H2O + Al(OH)2(NHAl(OH)2(H2O))(H2O) → Al(OH)2(NH2)(H2O) + Al(OH)3(H2O) in aqueous solution, undissociated molecules at 1 mol/L in pure water, no explicit solvent by ωB97M-V/C-PCM//B3LYP-D4 (remark: checked against only a few measurements) -> ΔG of reaction (25 °C) -29.7 kJ mol⁻¹
rock-salt MgO supercell with 4 of its 16 Mg atoms replaced by Be, one quasi-random cell, (111) film at -2% biaxial strain, space group P1, pseudocubic axes a ≤ b ≤ c, single domain at 0 K and fixed strain by DFT (PBEsol) (remark: the same calculation in r2SCAN+rVV10 missed its lab check; for one orientation of the dopants; r2SCAN+rVV10 misses the rise in permittivity seen in real (Be,Mg)O films) -> mean static dielectric constant ε_0 10.2, through-thickness static relative permittivity 10.7, static dielectric constant along a 10.3, static permittivity ε_b 9.54, static relative permittivity along the c axis 10.7